| Crystal | Symmetry | System | Theory | Remark | Result |
|---|---|---|---|---|---|
| ordered W0.5Mo0.5Ge2 | No. 65 | (0 1 0) surface plane, 4.1 Å slab | r2SCAN+SOC | - | density of states within about 0.2 eV of the Fermi level 1.060 states/eV per atom |
| UCuSb2 | P4/nmm | (101) surface, 3.9 Å film | PBEsol+SOC | - | density of states within about 0.2 eV of the Fermi level 1.802 states/eV per atom; largest spin moment on one atom 2.086 μB; largest orbital moment on one atom, in size 3.437 μB |
| NaCl-type gadolinium bismuthide | - | - | DFT (r2SCAN) | - | density of states within about 0.2 eV of the Fermi level 0.097 states/eV per atom; largest spin moment on one atom 6.794 μB |
| ordered MnCoSi0.5Ge0.5 | No. 187 | (11-20) surface plane, 7.9 Å slab | vdW-DF2 | - | density of states within about 0.2 eV of the Fermi level 0.933 states/eV per atom; spin polarisation near the Fermi level -6.90 %; largest spin moment on one atom 2.392 μB |
| In3Ti4 | No. 176 | (10-10) surface plane, 13.8 Å slab | DFT-PBEsol | - | density of states within about 0.2 eV of the Fermi level 1.292 states/eV per atom |
| Fe4Pd2Pt3 | No. 12 | (0 0 1) surface plane, 23.0 Å slab | DFT-PBEsol | - | density of states within about 0.2 eV of the Fermi level 0.839 states/eV per atom; spin polarisation near the Fermi level -56.50 %; largest spin moment on one atom 3.175 μB |
| MgPdY | No. 62 | (0 0 1) surface plane, 8.6 Å slab | DFT-PBEsol | - | density of states within about 0.2 eV of the Fermi level 0.851 states/eV per atom |
| FePt2Ti | No. 139 | (1 0 0) surface plane, 7.7 Å slab | WC | doubtful | density of states within about 0.2 eV of the Fermi level 0.948 states/eV per atom; spin polarisation near the Fermi level -54.84 %; largest spin moment on one atom 3.111 μB |
| Cu2MgO3 | No. 59 | (0 1 0) surface plane, 4.7 Å slab | LDA+U | - | density of states within about 0.2 eV of the Fermi level 0.936 states/eV per atom |
| Al3IrLa | - | (100)-cut slab, roughly 9 Å in thickness, outermost Al sites occupied by Ga | DFT (r2SCAN) | doubtful | density of states within about 0.2 eV of the Fermi level 0.560 states/eV per atom |
| AsLa2Pd | No. 63 | (0 0 1) surface plane, 8.7 Å slab | rMS-RPBEl | - | density of states within about 0.2 eV of the Fermi level 0.809 states/eV per atom |
| W5As4 | I4/m | (110) surface, 13.6 Å film | hybrid DFT (HSE06) | - | density of states within about 0.2 eV of the Fermi level 0.396 states/eV per atom |
| C4HfNb5 | No. 12 | (1 0 0) surface plane, 6.6 Å slab | hybrid DFT (HSE06) | doubtful | density of states within about 0.2 eV of the Fermi level 0.611 states/eV per atom |
| Mn3Pt | No. 221 | (1 1 1) surface plane, 4.1 Å slab | mBEEF | - | density of states within about 0.2 eV of the Fermi level 1.263 states/eV per atom; spin polarisation near the Fermi level 31.53 %; largest spin moment on one atom 2.647 μB |
| Ti4Nb3Pt2 | P-3m1 | - | hybrid DFT (HSE06) | - | density of states within about 0.2 eV of the Fermi level 0.452 states/eV per atom |
| Ge2PtTi6 | No. 189 | (10-10) surface plane, 12.4 Å slab | DFT (r2SCAN) | - | density of states within about 0.2 eV of the Fermi level 1.197 states/eV per atom |